Computed values

Compound	Case	Functional	Remark	Vacuum level difference between the polar faces (positive minus negative) [eV]
a free-standing (011) film of 8 cation layers cut from polar orthorhombic (Pca21) Hf0.5Zr0.5O2	polar axis c, Hf and Zr in alternate planes, 1×2 cell, with 3 × (F⁻ added on the positive face and O replaced by F on the negative face) per 75 Å² cell	r²SCAN on r²SCAN+rVV10 geometries	not checked against measurements; it may have no barrier to the lower form; only metastable	-0.01
a free-standing (001) film of 8 cation layers cut from polar orthorhombic (Pca21) ZrO2	polar axis c, bare, faces named by its polarization as cut	HSE06 on r²SCAN+rVV10 geometries	not checked against measurements; the film left that phase as it relaxed, and what it became depends on the search	0.00